Calculated properties

compound  symmetry  case  experimental value  theory  remark  calculated Eg [eV]
monoclinic MnPS3 (manganese phosphorus trisulfide)  C2/m, no. 12  +1.6% biaxial strain in the (001) plane  unstrained MnPS3 (monoclinic, C2/m): band gap 3.0 eV  HSE06  -  2.80
GeSi3  P3m1  +1.6% uniaxial strain along [0001], other dimensions held  -  PBE0@PBE  -  1.56
trigonal Sc2Ge2Te5  P-3m1, no. 164  -3% uniaxial strain along [1-100]  -  rev-vdW-DF2  -  0.41
8H-ZnS  P63mc  -1.2% biaxial strain in the (0001) plane  unstrained ZnS (8H, P63mc): band gap 3.83 eV  PBEsol  -  2.12
orthorhombic LiSbSe2  Cmme, no. 67  -  -  HSEsol  -  0.00
FeS (iron(II) sulfide)  -  sheet, on the lattice of FeSe  -  HSE06  doubtful  0.00
CsCl-type CsBr  Pm-3m  at 6 GPa  CsBr (Pm-3m) at ambient pressure: band gap 7.3 eV  r2SCAN+D3(BJ)  -  4.99
vacancy-ordered double perovskite cesium hexaiodostannate  -  -  -  r2SCAN  -  0.22
orthorhombic Sn2MoTaS8  Pmm2, no. 25  +1% biaxial strain in the (010) plane, other dimensions held  -  PBE+D3(BJ)  -  0.00
hexagonal InGaO3  P63/mmc  on the lattice of LuGaO3  unstrained InGaO3 (β-Ga2O3 type, C2/m): band gap 3.3 eV (approximate)  HSE06  -  3.09
orthorhombic TaSbO5  Pmmm, no. 47  -  -  HSE03  -  1.97
tetragonal TiHfPb2O6  P4/mmm, no. 123  -  -  HSE06  -  2.85
hexagonal ordered WS0.5Se1.5  P-6m2, no. 187  -  -  HSE06@PBE  -  0.96
Cu2InGaSe4  I-4  -  -  vdW-DF  -  0.00
rhombohedral LiSbTe2  R-3m, no. 166  -3% biaxial strain in the (0001) plane  -  HSE06@PBE  -  0.91
rutile TiO2  P42/mnm  -  band gap 3.0 eV (rutile)  GW (G0W0 from PBE)  -  3.14